{"formula": "wurtzite GaAs", "case": "self-localized electron", "xc": "DFT-r2SCAN", "remark": "no self-trapped carrier was found", "polaron stabilization energy [eV]": 0.00}
{"formula": "Zn3TeSe2", "sg": "Cc, monoclinic", "case": "(33-1) surface plane, Zn2TeSe2 termination above Zn, from the bulk band edges", "xc": "DFT-HSE06", "E_vac − E_CBM [eV]": 3.67}
{"formula": "SrV4O10", "sg": "P-1, triclinic", "xc": "r2SCAN+U", "nearest-neighbour V–O distance [Å]": 1.60, "nearest-neighbour Sr–O distance [Å]": 2.56}
{"formula": "double perovskite Sr2MgMoO6", "sg": "I4/m, tetragonal", "case": "Al_Mg defect, at the defect's most favorable μ limit", "xc": "r2SCAN with HSE06 band edges", "remark": "further charges may be stable", "formation energy with the Fermi level at midgap [eV]": -1.41}
{"formula": "PbUO2(SeO3)2", "sg": "Pmc21, orthorhombic", "case": "O_i defect, at the defect's most favorable μ limit", "xc": "r2SCAN with HSE06 band edges", "remark": "further charges may be stable", "formation energy with the Fermi level at midgap [eV]": 1.27}
{"formula": "ordered Cd0.5Zn0.5S", "sg": "Pna21, orthorhombic", "case": "Al_Zn defect", "xc": "DFT-HSE06", "(1+/0) defect level above the top of the valence band [eV]": 2.65, "(1+/0) defect level below the bottom of the conduction band [eV]": 0.03}
{"formula": "ceria (CeO2)", "xc": "r2SCAN with HSE06 band edges", "remark": "only lower bounds", "p-type pinning energy E_pin(p) − E_VBM [eV]": 1.55, "n-type doping limit (E_CBM − E_F) [eV]": -0.86}
{"formula": "La2Ta3O8S2", "sg": "Pnnm, orthorhombic", "case": "Cl_O defect, Wyckoff site 8h, x = 0.06, y = 0.4, z = 0.26", "xc": "r2SCAN with HSE06 band edges", "remark": "further charges may be stable", "full width at half maximum of the emission band at 300 K for hole capture at charge 0 [eV]": 0.51}